Calculated properties

Formula	Space group	Case	Theory	Remark	Result
CCO on Ni(111)	-	-	optB88-vdW//rev-vdW-DF2	the same calculation in rev-vdW-DF2 missed its lab check	formation energy w.r.t. CH4(g) + H2O(g) + H2(g) 2.93 eV
CH3CH(CH)OH on Co(0001)	-	-	RPBE//rev-vdW-DF2	the same calculation in rev-vdW-DF2 missed its lab check	formation energy w.r.t. CH4(g) + H2O(g) + H2(g) 3.99 eV
SiOCH(CH2N(CH3)2)(CH3) on Cu(111)	-	-	rev-vdW-DF2	this method missed its lab check	E_f vs. CH4(g), NH3(g), H2O(g), SiH4(g) and H2(g) 3.22 eV
Al(CH3)I adsorbed on the Al-terminated Al3Ti(110) surface	-	-	optB88-vdW//rev-vdW-DF2	the same calculation in rev-vdW-DF2 missed its lab check	E_form using solid Al and CH4, HI and H2 gases as references -1.82 eV
AlCl3I on the Al-terminated (001) surface of θ-phase CuAl2	-	-	r2SCAN+rVV10//rev-vdW-DF2	the same calculation in rev-vdW-DF2 missed its lab check; some starts fell apart, so it may be short-lived	E_form using solid Al and HCl, HI and H2 gases as references -6.59 eV
Cl interstitial in amorphous InGaZnO4 (cooling rate 270 K/ps)	-	site where the -1 charge state is a chloride anion, Cl coordinated to three Zn atoms at 2.27, 2.31 and 2.80 Å, EF at the conduction band edge, with respect to 1/2 Cl2	HISS	a learned potential made the glass; not checked against measurements; one site in one model	energy of formation for charge state -1 -1.65 eV
Zn(hfac) adsorbed on Ir(111)	-	hfac: hexafluoroacetylacetonate	rev-vdW-DF2	this method missed its lab check	formation energy relative to Zn(s), H2O(g), CH4(g), HF(g) and H2(g) 7.59 eV
CCHC(O)CHC adsorbed on Ru(0001)	-	-	rev-vdW-DF2	this method missed its lab check	formation energy w.r.t. CH4(g) + H2O(g) + H2(g) 4.78 eV
H_i defect in amorphous Ga-Zn oxide, cation ratio Ga:Zn = 1:1	-	mean over sites, Fermi level at the conduction band minimum, against ½H2	DD-PBE0	a learned potential made the glass; not checked against measurements; some of its traps are shallow in r2SCAN, and may ionise in a larger cell	energy of formation for charge state -1 -0.18 eV
Cl interstitial in amorphous In-Ga-Zn-O (In:Ga:Zn = 1:1:2)	-	at a site where it rests at charge -1 as a chloride ion, with Cl bonded to Zn at 2.46 Å, Zn at 2.56 Å, Zn at 2.61 Å, In at 2.72 Å, Fermi level at the conduction band minimum, against ½Cl2	HISS	a learned potential made the glass; not checked against measurements; one site in one model	energy of formation for charge state -1 -1.33 eV
one N atom replacing one O atom in amorphous In-Ga-Zn oxide (In:Ga:Zn atomic ratio 1:3:2)	-	O site originally coordinated by three Ga at 1.87, 1.87 and 1.88 Å, Fermi level at the CBM, relative to ½N2 and ½O2	DFT (r2SCAN)	a learned potential made the glass; not checked against measurements, and a related check on crystals missed; one site in one model	energy of formation for charge state +1 6.11 eV; energy of formation for charge state -1 3.68 eV
O-vacancy defect near the interface of an amorphous Al2O3 film on amorphous In3GaZn2O8	-	interface 2, depth 2.8 Å into a-In3GaZn2O8, CN(Ga) = 1, CN(In) = 1, CN(Zn) = 1, Fermi energy at the a-In3GaZn2O8 VBM, molecular O2 as reference	DFT (r2SCAN)	one site in one model; not converged with the cell's size; not checked against measurements	formation energy for a defect charge of +1 2.28 eV
Rh(cyclo[C(CH2)CHCHCHCH]) on the Rh(211) surface	-	-	optB88-vdW//rev-vdW-DF2	the same calculation in rev-vdW-DF2 missed its lab check	formation energy with Rh(s), CH4(g) and H2(g) as reference states 4.45 eV
CH3NCH adsorption on Ru/Si-terminated CsCl-type RuSi(110)	-	-	rev-vdW-DF2	this method missed its lab check	formation energy w.r.t. CH4(g) + NH3(g) + H2(g) 2.14 eV
CH3CHNHCH3/NiSi(111) with mixed Ni/Si termination	-	-	rev-vdW-DF2	this method missed its lab check	formation energy w.r.t. CH4(g) + NH3(g) + H2(g) 1.13 eV
one F atom replacing one O atom in amorphous In-Ga-Zn oxide (In:Ga:Zn atomic ratio 2:1:3)	-	O site originally coordinated by two Zn (1.98, 2.02 Å) and two In (2.07, 2.23 Å), Fermi level at the CBM, relative to ½F2 and ½O2	DD-PBE0	a learned potential made the glass; not checked against measurements; one site in one model	energy of formation for charge state +1 -0.43 eV
V_O centre in the near-interface region of Al2O3 on cation-terminated In0.5Ga0.5As(001)	-	0.0 Å into the amorphous Al2O3 from interface 2, the lower cation-terminated (001) face of In0.5Ga0.5As against Al2O3, at a site bonded to 1 Al + 1 Ga + 1 In, Fermi level at the VBM of In0.5Ga0.5As, against O2 molecules	hybrid DFT (HSE06)	one site in one model; a lower structure may be missing; not checked against measurements	formation energy for a defect charge of +2 1.14 eV
N occupying the oxygen site in a-In2O3	-	replacing O that was bonded to In at 2.09, 2.14, 2.21 and 2.27 Å, Fermi energy at the conduction band edge, with respect to ½N2 and ½O2	HISS	a learned potential made the glass; not checked against measurements, and a related check on crystals missed; one site in one model	energy of formation for charge state +1 5.72 eV; energy of formation for charge state -1 4.22 eV
an interstitial O2 molecule in amorphous In-Zn oxide (In:Zn = 1:1)	-	at a site beside a void where it rests at charge 0 as a triplet O2 molecule, with O bonded to no metal, and O bonded to no metal, Fermi level at the conduction band minimum, against O2 gas	DFT (r2SCAN)	a learned potential made the glass; not checked against measurements, and a related check on crystals missed; without dispersion; one site in one model	energy of formation for charge state 0 0.51 eV; energy of formation for charge state -1 0.70 eV; energy of formation for charge state -2 0.77 eV
cyclic adsorbate cyclo[CH2CH2CH2CH2CH2CH] on a W(110) slab	-	-	r2SCAN+rVV10//rev-vdW-DF2	the same calculation in rev-vdW-DF2 missed its lab check	energy of formation from CH4(g) and H2(g) 3.89 eV
V_O near the Al2O3/GaN(0001) interface	-	a-Al2O3/GaN(000-1) N-face, interface 2, 1.1 Å into the a-Al2O3, site bonded to 3 Al, EF = E_VBM(GaN), O2 molecule reference	hybrid DFT (HSE06)	one site in one model; the defect moves or rebonds away from this site; not checked against measurements	formation energy for a defect charge of 0 5.86 eV; formation energy for a defect charge of -1 9.64 eV
peroxide O-O bond arising from self-trapping of holes (net charge +2) in amorphous In-Ga-Zn-O with [In]:[Ga]:[Zn] = 1:2:1	-	on atoms within a few Å of an O site at the top of the valence band, originally bonded to Ga at 1.88 Å, Zn at 1.95 Å, Zn at 2.00 Å, Zn at 2.08 Å, Fermi level at the conduction band minimum, against the perfect film	HSE06 (relaxed in HSE06)	a learned potential made the glass; not checked against measurements, and a related check on crystals missed; one site in one model	energy of formation for charge state +2 3.40 eV
CH3CHCH adsorbed on Si-terminated IrSi(011) (axes b < a < c)	-	-	RPBE//rev-vdW-DF2	the same calculation in rev-vdW-DF2 missed its lab check	energy of formation from CH4(g) and H2(g) 3.20 eV
one N atom replacing one O atom in amorphous In-Ga-Zn oxide (In:Ga:Zn atomic ratio 2:3:1)	-	EF = EC, relative to ½N2 and ½O2, O site with neighbors Ga (1.88 Å), Ga (2.02 Å), Zn (2.12 Å) and In (2.22 Å) in the pristine host	DD-PBE0	a learned potential made the glass; not checked against measurements, and a related check on crystals missed; one site in one model	energy of formation for charge state +1 6.68 eV; energy of formation for charge state -1 3.15 eV
an N vacancy near the interface of Si2N2O on Si(001)	-	0.4 Å into the Si from interface 2, at a site bonded to 3 Si, Fermi level at the VBM of Si, against N2 molecules	hybrid DFT (HSE06)	one site in one model; not checked against measurements	formation energy for a defect charge of +3 2.09 eV; formation energy for a defect charge of +1 1.16 eV; formation energy for a defect charge of 0 2.59 eV; formation energy for a defect charge of -1 3.63 eV
N-for-O substitution in amorphous In-Ga oxide with 2 In to every 1 Ga	-	on O site, pre-defect bond distances to Ga/In/In = 1.85/2.07/2.11 Å, EC − EF = 0, w.r.t. ½N2 and ½O2	DD-PBE0	a learned potential made the glass; not checked against measurements, and a related check on crystals missed; a single hole may be bound too weakly; one site in one model; may include the glass's own relaxation	energy of formation for charge state 0 4.73 eV
ZrC	Fm-3m	neutral C vacancy	PBEsol on r2SCAN geometries	not checked against measurements	formation energy relative to diamond 0.97 eV
N-for-O substitution in amorphous In-Ga oxide with 3 In to every 1 Ga	-	site: O, original coordination: 2 Ga (1.81, 1.99 Å) + 1 In (2.10 Å), Fermi level: CBM, reference states: ½N2 and ½O2	DFT (r2SCAN)	a learned potential made the glass; not checked against measurements, and a related check on crystals missed; a single hole may be bound too weakly; one site in one model	energy of formation for charge state 0 4.58 eV
N vacancy near the Si3N4/Al0.25Ga0.75N interface, polar faces of Al0.25Ga0.75N	-	a-Si3N4/Al0.25Ga0.75N(000-1) N-face, interface 2, 2.3 Å into the a-Si3N4, site bonded to 3 Si, EF = E_VBM(Al0.25Ga0.75N), N2 molecule reference	hybrid DFT (HSE06)	one site in one model; a nearby site is lower; a lower state of another sort isn't counted; the defect moves or rebonds away from this site; not checked against measurements	formation energy for a defect charge of +1 0.08 eV; formation energy for a defect charge of 0 3.12 eV
MoCl2 on Mo(111)	-	-	optB88-vdW//rev-vdW-DF2	the same calculation in rev-vdW-DF2 missed its lab check; some starts fell apart, so it may be short-lived	formation energy with Mo(s), HCl(g) and H2(g) as reference states -4.28 eV
O_i defect in amorphous In-Ga oxide, cation ratio In:Ga = 1:2	-	at a site where it rests at charge 0 as a peroxide ion, with O bonded to Ga at 1.97 Å, Ga at 1.99 Å, and O bonded to Ga at 2.13 Å, In at 2.23 Å, Fermi level at the conduction band minimum, against ½O2	DD-PBE0	a learned potential made the glass; not checked against measurements, and a related check on crystals missed; one site in one model	energy of formation for charge state 0 1.13 eV; energy of formation for charge state -2 -1.73 eV
O-vacancy defect near the interface of an amorphous Al2O3 film on amorphous InGaZn4O7	-	at a depth of 5.0 Å in amorphous InGaZn4O7 from interface 1, with 1 Ga and 3 Zn nearest neighbors, EF = E_VBM of a-InGaZn4O7, relative to molecular O2	hybrid DFT (HSE06)	one site in one model; includes a wider rearrangement of the stack; not checked against measurements	formation energy for a defect charge of +1 1.68 eV; formation energy for a defect charge of 0 2.88 eV